Computed values

According to DFT-PBE, RbNb2O6 (#227) (in the RbW2O6 lattice) has a density of states within about 0.4 eV of the Fermi level of 0.529 states/eV per atom.
According to DFT-PBEsol, MnS (I-4m2) (-1.5% biaxial strain in the (001) plane) has a largest spin moment on one atom of 3.869 μB. Measurements on unstrained MnS (α, Fm-3m) find an ordered moment of 5 μB (for Mn, low temperature, neutron diffraction).